{"compound": "rhombohedral ordered Mg0.2Cd0.8Se0.6Te0.4", "space_group": "R3m", "method": "DFT-PBEsol", "remark": "doubtful: the gap is so narrow that the bands may be inverted", "electron effective mass [electron masses]": 0.06}
{"compound": "orthorhombic HfSnO4", "space_group": "Cmmm", "system": "N atom occupying an O lattice site (next to 2 Hf and 1 Sn), 6.25% N doping, -0.8% biaxial strain in the (010) plane ({110} in the parent tetragonal cell)", "method": "mBJ", "net spin moment of the cell [μB]": 1, "largest spin moment on one atom [μB]": 0.587}
{"compound": "Ti2Pt3Se10", "space_group": "P-3m1", "system": "neutral Ti vacancy, 45-atom cell, from the pure elements", "method": "PBE+D3(BJ)", "formation energy [eV]": 5.2}
{"compound": "tetragonal Ba2TiRuO6", "space_group": "P4/mmm", "system": "H atom occupying an O lattice site (next to 1 Ru and 1 Ti), 8.33% H doping", "method": "vdW-DF-cx", "density of states within about 0.4 eV of the Fermi level [states/eV per atom]": 0.334, "spin polarisation near the Fermi level [%]": -1.41, "net spin moment of the cell [μB]": 0.827, "largest spin moment on one atom [μB]": 0.291}
{"compound": "NbW3Te6S2", "system": "sheet", "method": "r²SCAN+rVV10", "remark": "doubtful: it includes the strain energy of another functional's geometry", "formation energy [eV per atom]": -0.3}
{"compound": "orthorhombic ordered Hf0.25Zr0.25Ti0.5O2", "space_group": "Cmm2", "system": "vanadium atom occupying a Ti lattice site (site 1 of 2), 12.5% V doping", "method": "DFT-PBEsol", "net spin moment of the cell [μB]": 1, "largest spin moment on one atom [μB]": 0.746}
{"compound": "orthorhombic GeSi5(010)", "space_group": "Imm2", "system": "17.4-Å-thick slab passivated with hydrogen", "method": "DFT-PBEsol", "electron affinity [eV]": 3.8}
{"compound": "AuScO2", "space_group": "P63/mmc", "system": "(10-10) surface, 5.6 Å film", "method": "MACE-MPA-0 (machine-learned potential)", "surface energy [J/m²]": 0.8}